Calculated properties

When an isolated sheet of zirconium chloronitride (ZrNCl) in R-3m (2 layers) is calculated with HSEsol, the electron affinity χ is 4.51 eV. When the (11-20) surface plane of Y3C2I in P-3m1 (5.6 Å film) is calculated with r²SCAN, the electron affinity χ is 2.90 eV. When a sheet of WSSe in P-3m1 (2 layers) is calculated with r²SCAN+rVV10, the electron affinity χ is 3.52 eV. When the (010) surface plane of AlGaInAs3 in Imm2 (4.2 Å film) is calculated with GGA-PBE, the electron affinity χ is 3.87 eV.